Computed values

barium calcium iron oxide (Ba₃CaFe₂O₉) (P3̄m1) was studied in DFT (LDA), where its magnetization M equals 0.00 μ_B/atom. Within MACE-MPA-0 (machine-learned potential), K2SrMg2S4 (C2/m) is found to have a lowest Γ-point phonon frequency excluding acoustic modes (imaginary reported as negative) of 47.71 cm⁻¹. Zr₃PtS₄Se₂Te₂ (P1) was studied in rVV10, where its calculated density equals 5.550 g/cm^3, its average nearest-neighbor distance ⟨d_NN⟩ equals 2.574 Å, its a-axis lattice constant equals 6.495 Å, its lattice parameter b equals 7.229 Å, its c equals 7.472 Å and its average distance from the Zr site to its 6 nearest neighbors equals 2.705 Å. tantalum rhodium boride (TaRh₂B₄) (Immm) was studied in PET-OMat-S (machine-learned potential), where its lowest Γ-point phonon frequency excluding acoustic modes (imaginary reported as negative) equals 104.8 cm⁻¹.